{"formula": "RuTi", "sg": "Pm-3m", "case": "Ag(Ti)", "xc": "r2SCAN", "QTAIM atomic charge q(Ag) [e]": -0.37, "μ(Ag) [μB]": 0, "V_rel [Å3]": 1.9, "shortest Ag-Ru interatomic distance [Å]": 2.75, "shortest Ag-Ti interatomic distance [Å]": 2.99}
{"formula": "OH-terminated α-cristobalite SiO2(101) with 4.9 single Si-OH groups per nm²", "case": "band of the O-H stretch of weakly hydrogen-bonded OH bonded to Si (the lower in wavenumber of 2 such; one mode per cell) at the reacting site before the step O-H* + Ru(EtCp)(dmpd) → O-Ru(dmpd)* + EtCpH (dmpd = 2,4-dimethylpentadienyl), 1.6 nm² cell", "xc": "r²SCAN+rVV10", "remark": "not checked against measurements", "absolute IR intensity A per cell (E-field perpendicular to the surface) [km/mol]": 18}
{"formula": "bixbyite In2O3", "sg": "Ia-3", "case": "C on O's site next to Ga on In's site, in its lowest form at each charge", "xc": "DD-r²SCAN", "remark": "not checked against measurements", "E(+3/+4) - E_VBM [eV]": 2.60, "d(ET − EV)/dp, +4/+3 level [meV/GPa]": -22, "d(EC − ET)/dp, +4/+3 level [meV/GPa]": 58}
{"formula": "single O vacancy near where HfO2 meets the Ga-terminated (001) face of GaAs", "case": "0.4 Å into the amorphous HfO2 from interface 2, the lower cation-terminated (001) face of GaAs against HfO2, at a site bonded to 2 Ga + 1 Hf", "xc": "HSE06", "remark": "one site in one model; one charge is only metastable; this method missed its lab check", "thermodynamic charge transition level ε(+1/0) referenced to the GaAs valence band maximum [eV]": -0.22, "E_CBM(GaAs) − ε(+1/0) [eV]": 1.47, "trap energy ET − EV for the +1/0 transition, with respect to the a-HfO2 valence band [eV]": 1.97, "conduction band minimum of amorphous HfO2 minus the (+1/0) charge transition level [eV]": 3.58, "thermodynamic charge transition level ε(0/-1) referenced to the GaAs valence band maximum [eV]": 1.78, "E_CBM(GaAs) − ε(0/-1) [eV]": -0.53}
{"formula": "gallium zinc oxide (amorphous, 1 Ga per 5 Zn)", "case": "O atom (bonded to 4 Zn; 3.18 Å from the defect) at interstitial H (charge -1; as H on metal; nearest metals Zn at 1.8 Å, Zn at 1.8 Å, Zn at 2.6 Å, Zn at 2.8 Å and Zn at 2.8 Å)", "xc": "HSE06 on r²SCAN geometries", "remark": "such values missed their lab check; a learned potential made the glass; usually not the lowest form at this charge", "NQCC C_Q for ¹⁷O [MHz]": 2.25}
{"formula": "SiH3CH3 adsorbed on the Si-terminated Mo3Si(110) surface pre-covered by 7.4 Br nm⁻²", "case": "1.35 nm² cell", "xc": "rev-vdW-DF2", "net atoms-in-molecules (AIM) charge of the adsorbate [e]": -0.01, "change in work function due to adsorption [eV]": 0.05, "harmonic ν_max of the adsorbate [cm^-1]": 3025}
{"formula": "an intermediate of the gas-phase reaction Ru(C2H5)Cp(CO)2 + Si(OH)3(Si(OH)3) → Ru(Si(OH)3)(C2H5)(CO)2 + Si(OH)3(cyclo[CHCHCHCHCH])", "case": "singlet, whose only reacting bonds are the old Ru-C and the new Ru-Si; second reactant: a molecular model of an oxygen vacancy, which is an Si-Si bond; surface modeled: silica", "xc": "ωB97M-V//ωB97X-D3(BJ)", "remark": "not checked against measurements", "298 K enthalpy referenced to the isolated reactants [kJ mol⁻¹]": 96.8}
{"formula": "gallium zinc oxide (amorphous, 1 Ga per 2 Zn)", "case": "O atom (bonded to 3 Zn at 1.86 to 1.91 Å), defect-free, quenched sample 6", "xc": "r²SCAN with semicore states", "remark": "such values missed their lab check; a learned potential made the glass", "NQCC C_Q for ¹⁷O [MHz]": 4.06}
{"formula": "InGaZnO4 (amorphous, surface OH: 6.9 nm⁻²)", "case": "band of the bend of OH bonded to Ga and In (the higher in wavenumber of 2 such; one mode per cell) at the reacting site before the step O-H* + Si2Cl6 → O-Si(SiCl3)Cl2* + HCl (SiCl3 = trichlorosilyl), 1.2 nm² cell", "xc": "rev-vdW-DF2", "remark": "not checked against measurements; one small patch, and a learned potential made the glass", "absolute IR intensity A per cell (E-field perpendicular to the surface) [km/mol]": 5.7}
{"formula": "zircon-type ZrSiO4", "case": "Y(Zr)-H(i) pair, in its lowest form at each charge", "xc": "DD-r²SCAN", "remark": "the pair may not be bound; not checked against measurements", "E(−2/0) - E_VBM [eV]": 5.84, "d(ET − EV)/dp, 0/-2 level [meV/GPa]": 5, "d(EC − ET)/dp, 0/-2 level [meV/GPa]": 22}
{"formula": "monoclinic HfO2", "sg": "P21/c", "case": "Sr(Hf)-V(O) pair, charge -1, spin 1/2, on the O site with 3 Hf at a mean 2.08 Å, about C1 symmetry, nucleus: O with 3 Hf at 2.06 to 2.13 Å, 2.13 Å from the atom with the most spin", "xc": "PBEsol on HSE06 geometries", "isotropic hyperfine parameter a for ¹⁷O [MHz]": -8.24, "axial component of the ¹⁷O hyperfine tensor, (A∥ − A_iso)/2 [MHz]": -2.10, "quadrupolar coupling constant χ of oxygen-17 [MHz]": 0.80, "atomic spin population (Voronoi partitioning) [electrons]": 0.037}
{"formula": "zincblende InP", "case": "Li(In), charge -2, Td symmetry, local vibrational mode: the highest of 3, 3-fold degenerate", "xc": "r2SCAN", "harmonic frequency [cm^-1]": 413, "harmonic vibrational frequency (64-site supercell, single k-point) [cm^-1]": 422, "vibrational frequency in the harmonic approximation with lithium-6 rather than lithium-7 in the defect centre [cm^-1]": 440}
{"formula": "reaction AlH(EtCp)* → Al(EtCp)* + H* on Al-terminated Ni2Al3(10-11)", "xc": "harmonic transition-state theory on optB88-vdW//rev-vdW-DF2", "remark": "the same calculation in rev-vdW-DF2 missed its lab check on barriers", "log10(kf/s⁻¹) at 200 °C": 12.3, "log10(kf/s⁻¹) at 300 °C": 12.4, "log10(kf/s⁻¹) at 400 °C": 12.5, "log10 of the site-normalized backward rate constant in s⁻¹ at unit coverages, 300 °C": 9.9}
{"formula": "V2N", "sg": "P-31m", "case": "Ga in solid solution, rich limits set by the pure elements or spontaneous vacancies, ignoring other compounds", "xc": "RPBE on r²SCAN geometries", "remark": "the same calculation in r2SCAN missed its lab check", "activation energy for V-vacancy-mediated diffusion at equilibrium under V-rich conditions, referenced to the most stable site [eV]": 4.78, "equilibrium activation energy Q for diffusion via V vacancies in the N-rich limit, measured from its lowest-energy site [eV]": 3.50}
{"formula": "(01-12) facet of InF3", "case": "reaction In(N2H4)* + N2H4(g) → In(N2H4)2* at a top In atom (originally bonded to 6 F), 1.17 nm² cell", "xc": "RPBE//r²SCAN+rVV10", "remark": "not checked against measurements; a state may be metastable", "ligand uptake energy (negative = exothermic) [eV]": 0.09}
{"formula": "reaction Pt(CH3)3(Cp)* → Pt(CH2)(CH3)2(Cp)* + H* on Si-terminated PtSi(011) (axes b < a < c) precovered with 17.7 Pt per nm²", "case": "1.58 nm² cell", "xc": "rev-vdW-DF2", "remark": "the barrier may be far too high, as the path may not begin at the reactant's lowest pose", "length of the breaking C-H bond in the transition state [Å]": 1.40, "rigid-slab imaginary frequency at the first-order saddle point, given as a positive number [cm^-1]": 646, "net charge on the adsorbate at the saddle point (Bader partitioning) [e]": 0.24, "zero-point energy contribution to the forward activation barrier [eV]": -0.17}
{"formula": "Si0.5Ge0.5(100)-(2×1), with one Cl on each dimer atom", "case": "surface Cl atom (bonded to Ge, and to Al of the adsorbate; 0.1 Å above the adsorbate-free surface's top heavy atom) beside reacted AlMe2Cl (split into CH3AlCl2 (with Cl from the slab, on Cl) and CH3 (on Si)), coverage 0.82 per nm²", "xc": "r²SCAN+rVV10", "remark": "one random arrangement of the alloy; other products may be lower", "interatomic distance between bonded Cl and Ge atoms [Å]": 2.29, "r(Cl_surf–Al_ads) [Å]": 2.37}
{"formula": "clean MgO(100) slab", "case": "F atom (bonded to C; F-C 1.32 Å; one of 2 alike) of intact adsorbed hexafluoroacetylacetone (enol), coverage 0.71 per nm²", "xc": "HSE06 ΔSCF on r²SCAN+rVV10 geometries", "remark": "not checked against measurements; at best metastable, as a reacted form is lower; a bond of the surface opens", "core-level F 1s binding-energy shift (relative to F bonded to C in gaseous Hhfac, F-C 1.35 Å) [eV]": -1.43}
{"formula": "β-Si3N4(0001) with NH2 and NH coverages of 6.0 and 6.0 nm⁻²", "case": "band of the rock of NH2 bonded to Si (mixed with the wag of NH2 bonded to Hf and Si; the higher in wavenumber of 2 such; 2 modes per cell) at the reacting site after the step N-H* + HfBr4 → N-HfBr3* + HBr, 1.5 nm² cell", "xc": "PBEsol", "remark": "not checked against measurements; the product may have lower forms", "absolute IR intensity A per cell (E-field perpendicular to the surface) [km/mol]": 6.2}
{"formula": "rutile TiO2", "sg": "P42/mnm", "case": "vanadium (V, which isn't a vacancy) on Ti's site, charge -1, spin 1, about D2h symmetry, nucleus: Ti with 6 O at 1.92 to 2.02 Å, 3.54 Å from the atom with the most spin, mean of 4 alike", "xc": "HSE06", "remark": "hardly checked against measurements for such a metal", "A_iso(⁴⁷Ti) [MHz]": -0.70, "dipolar hyperfine constant T for ⁴⁷Ti (A∥ = a_iso + 2T) [MHz]": -0.19}
{"formula": "Ir(acac)(CO)2 adsorbed on Ir(211) precovered with 6.6 CH3 per nm²", "case": "1.82 nm² cell, acac: acetylacetonate", "xc": "rev-vdW-DF2", "remark": "this method missed its lab check on clean surfaces", "adsorption energy E_ads (negative = bound) [eV]": -1.48, "coverage-induced change in adsorption energy from the clean surface (positive if weaker) [eV]": 2.88}
{"formula": "amorphous oxide with a metal composition of In:Ga:Zn = 1:1:2", "case": "O atom (bonded to 3 In and 1 Zn; 3.52 Å from the defect) at an O vacancy holding two H (charge +2; as one H on metal and a hydroxyl; the missing O was bonded to 1 In, 1 Ga and 2 Zn; nearest metals Zn at 2.0 Å, Zn at 2.0 Å, In at 2.2 Å, Ga at 2.4 Å and Zn at 3.4 Å)", "xc": "HSE06 on r²SCAN geometries", "remark": "such values missed their lab check; a learned potential made the glass", "NQCC C_Q for ¹⁷O [MHz]": -1.86}
{"formula": "wurtzite AlN", "case": "Ca(Al)-Ge(Al) pair, in its lowest form at each charge", "xc": "HSE06", "remark": "the pair may not be bound; not checked against measurements", "ε(0/-2) − E_VBM at ΔV/V = -1.5% (hydrostatic) [eV]": 5.179, "ε(0/-2) − E_VBM at ΔV/V = +1.5% (hydrostatic) [eV]": 4.999, "ε(0/-2) − E_VBM at -2% biaxial (001) strain [eV]": 5.306, "ε(0/-2) − E_VBM at +2% biaxial (001) strain [eV]": 4.828, "thermodynamic transition level (0/-2) relative to the valence band maximum, uniaxial stress along [100] giving -1% strain, energetically preferred orientation [eV]": 5.133, "thermodynamic transition level (0/-2) relative to the valence band maximum, uniaxial stress along [100] giving +1% strain, energetically preferred orientation [eV]": 5.042}
{"formula": "gas-phase reaction GaH2(CF3) → GaH2 + CF3", "xc": "a collision-limit estimate on ωB97M-V//PBE0-D3(BJ)", "remark": "not checked against measurements", "log10 of the upper limit to the high-pressure-limit rate constant (s⁻¹) at 200 °C": -16.5}
{"formula": "ordered ZnSe0.25S0.75", "sg": "P-43m", "case": "Sb(Zn), an ordered alloy", "xc": "HSE06", "dNN(Sb–S) at q = +3 [Å]": 2.38, "off-center displacement of Sb (charge state +3) [Å]": 0.06, "dNN(Sb–S) at q = +2 [Å]": 2.50, "off-center displacement of Sb (charge state +2) [Å]": 0.06, "dNN(Sb–S) at q = +1 [Å]": 2.61, "off-center displacement of Sb (charge state +1) [Å]": 0.31}
{"formula": "Si vacancy (V_Si) near the SiO2/4H-SiC(1-100) interface", "case": "2.1 Å into the 4H-SiC from interface 2, at a site bonded to 4 C", "xc": "HSE06", "remark": "one site in one model; one charge is only metastable; the defect moves or rebonds away from this site; includes a wider rearrangement of the stack; this method missed its lab check", "thermodynamic transition level ε(0/-1) relative to the 4H-SiC valence band maximum [eV]": 3.31, "0/-1 ionization level below the CBM of 4H-SiC [eV]": -0.18, "trap energy ET − EV for the 0/-1 transition, with respect to the a-SiO2 valence band [eV]": 5.81, "conduction band minimum of amorphous SiO2 minus the (0/-1) charge transition level [eV]": 1.66}
{"formula": "Co", "sg": "P63/mmc", "case": "in tension along [2-1-10], other stresses relaxed", "xc": "RPBE", "remark": "not checked against measurements; the functionals may not fail in the same way", "engineering strain corresponding to the ideal tensile strength [%]": 7.0}
{"formula": "Pt2Al3", "sg": "P-3m1", "case": "freestanding 2.08-nm-thick (0001)-oriented thin film, 20 atomic layers, both faces Al-terminated and cut 0.97 Å above the next Pt layer", "xc": "r2SCAN", "N(EF) [states/(eV atom)]": 0.166}
{"formula": "GaP", "sg": "F-43m", "case": "lattice Ga atom given an initial recoil energy, bonded to 4 P, 144-atom cell at 0 K, kicked about 3° off [-1-1-1], 68° from pointing at a bonded neighbour, on a line that passes 2.1 Å from the P atom 4.0 Å ahead, one trajectory after a recoil of 9.95 eV", "xc": "r²SCAN molecular dynamics", "E_kin of the PKA at 58.98 fs [eV]": 2.88, "E_kin of the PKA at 87.47 fs [eV]": 0.95, "E_kin of the PKA at 129.21 fs [eV]": 0.26, "E_kin of the PKA at 197.04 fs [eV]": 0.03, "E_kin of the PKA at 290.95 fs [eV]": 0.30, "E_kin of the PKA at 437.05 fs [eV]": 0.22}
{"formula": "reaction Cu(Cp)* + H* → Cu* + CpH* on Al/Cu-terminated η2-CuAl(001) (axes b < c < a)", "xc": "harmonic transition-state theory on optB88-vdW//rev-vdW-DF2", "remark": "the same calculation in rev-vdW-DF2 missed its lab check on barriers; the saddle is only one stage's, and another may be higher; DFT didn't follow the whole path", "log10 of the forward rate constant in s⁻¹ at 200 °C, per site at unit coverages": -1.9, "log10 of the forward rate constant in s⁻¹ at 300 °C, per site at unit coverages": 0.3, "log10 of the forward rate constant in s⁻¹ at 400 °C, per site at unit coverages": 1.9, "log10 of the site-normalized backward rate constant in s⁻¹ at unit coverages, 300 °C": 1.1}
{"formula": "reaction Ru(Me-amd)(CO)2* → Ru(CO)2* + Me-amd* on Al/Ru-terminated RuAl(110)", "case": "Me-amd: N,N'-dimethylacetamidinate", "xc": "harmonic transition-state theory on r²SCAN+rVV10//rev-vdW-DF2", "remark": "the same calculation in rev-vdW-DF2 missed its lab check on barriers; only an estimate, as no saddle converged; the slab's lower magnetic state isn't used", "log10(kf/s⁻¹) at 200 °C": 4.2, "log10(kf/s⁻¹) at 300 °C": 5.7, "log10(kf/s⁻¹) at 400 °C": 6.8, "log10 of the site-normalized backward rate constant in s⁻¹ at unit coverages, 300 °C": 5.5}
{"formula": "cubic BAs", "sg": "F-43m", "case": "Gd on B's site", "xc": "DD-RSH-CAM", "remark": "this charge state isn't settled", "dNN(Gd–As) at q = +2 [Å]": 2.50, "off-center displacement of Gd (charge state +2) [Å]": 0.94, "dNN(Gd–As) at q = +1 [Å]": 2.54, "off-center displacement of Gd (charge state +1) [Å]": 0.91, "dNN(Gd–As) at q = 0 [Å]": 2.48, "off-center displacement of Gd (charge state 0) [Å]": 1.03}